trigonal SnHf2SSe5 (#156), substitutional Al on the Sn site (Al_Sn), 1 in every 4 substituted | r2SCAN+D3(BJ) | substitution energy -0.47 eV
beta-FeSi2, substitutional Mn on the Fe site (Mn_Fe) (site 1 of 2), 1 in every 8 substituted | MACE-MPA-0 (machine-learned potential) | substitution energy 0.37 eV
M'-TaYO4 (#13), substitutional Ag on the Ta site (Ag_Ta), 1 in every 4 substituted | r2SCAN meta-GGA | substitution energy 13.66 eV
AgP2VS6, substitutional Zn on the P site (Zn_P) in a sheet, 1 in every 4 substituted | DFT (PBEsol) (remark: not the ground state) | substitution energy 0.90 eV
orthorhombic lead mercury telluride (Pb7HgTe8) (#47), substitutional Bi on the Te site (Bi_Te) (site 1 of 5), 1 in every 16 substituted | r2SCAN meta-GGA | substitution energy 1.65 eV
trigonal Ac2NOCl (#156), substitutional I on the Cl site (I_Cl), 1 in every 9 substituted | PET-MAD-S 1.6 (machine-learned potential) | substitution energy 1.70 eV
MgZnSn (Cmc21), In substituting for Zn, 1 in 8 | r2SCAN+rVV10 (remark: doubtful: it includes the strain energy of another functional's geometry) | substitution energy 0.48 eV
tetragonal nickel boride (Ni2B) (#140), substitutional Be on the Ni site (Be_Ni), 1 in every 16 substituted | PET-OMat-S (machine-learned potential) | substitution energy -0.21 eV
monoclinic Bi2Se3O10 (#15), substitutional P on the O site (P_O) (site 4 of 5), 1 in every 20 substituted | N12 (remark: doubtful: it includes the strain energy of another functional's geometry) | substitution energy 4.18 eV
Ti3NiGe2Si2 (Pm), V substituting for Ti (6-fold site), 1 in 12 | DFT (PBEsol) | substitution energy 0.49 eV
AlB2-type TaB2, substitutional P on the B site (P_B), 1 in every 16 substituted | SevenNet-l3i5 (machine-learned potential) | substitution energy 1.89 eV
triclinic Ni2Pd2TiHf2Sb4 (#1), substitutional Cu on the Ni site (Cu_Ni) (site 1 of 2), 1 in every 6 substituted | DFT (PBEsol) | substitution energy 0.81 eV